Simulation summary

At the transition-state theory on r2SCAN+rVV10 level, the reaction In-O-H* + ZnEt2 → In-O-ZnEt* + C2H6 (next cycle's ligand exchange; following O-H* + InMe3 → O-InMe2* + CH4 and then O-InMe2* + H2O → O-InMe(OH)* + CH4 and then O-InMe(OH)* + H2O → O-In(OH)2* + CH4; the grafted In is bonded to one O and one OH of the surface) on hydroxylated α-cristobalite SiO$_{2}$(101) (single silanols, 4.9 OH/nm²) (lateral cell size 1.63 nm²) (remark: this method missed its lab check on barriers; the starting surface has a lower form) shows a log_10 r for barrier crossing from the gas phase (r in s⁻¹ per unoccupied site, p = 1 Torr, T = 100 °C) of 1.1, a log_10 r for barrier crossing from the gas phase (r in s⁻¹ per unoccupied site, p = 1 Torr, T = 200 °C) of 0.8, a log_10 r for barrier crossing from the gas phase (r in s⁻¹ per unoccupied site, p = 1 Torr, T = 300 °C) of 0.7, a log_10 r for barrier crossing from the gas phase (r in s⁻¹ per unoccupied site, p = 1 Torr, T = 400 °C) of 0.6, a base-10 logarithm of the forward reaction rate constant (s⁻¹) from the adsorbed complex at 100 °C of 3.6 and a base-10 logarithm of the forward reaction rate constant (s⁻¹) from the adsorbed complex at 200 °C of 5.3. According to transition-state theory on HSE06-D3(BJ)//r2SCAN+rVV10 with a ωB97M-V cluster correction, the etch step (*Ge)(*GeH)2Ge(OCH3) + H2O(g) → (*Ge)(*GeH)Ge(OCH3)(OH) + *GeH2 (H2O breaking the Ge-Ge chain bond) on H-terminated Ge(110) (one H per surface Ge atom) (1.36 nm² slab model) (remark: r2SCAN+rVV10 missed its lab check on barriers) has a common logarithm of the rate in s⁻¹ per empty site for crossing the barrier from the gas at 1 Torr and 25 °C of -29.4, a common logarithm of the rate in s⁻¹ per empty site for crossing the barrier from the gas at 1 Torr and 250 °C of -15.7, a common logarithm of the rate in s⁻¹ per empty site for crossing the barrier from the gas at 1 Torr and 600 °C of -8.3, a log10 k (k in s⁻¹, reaction from the adsorbed state, 25 °C) of -23.5 and a log10 k (k in s⁻¹, reaction from the adsorbed state, 250 °C) of -8.5.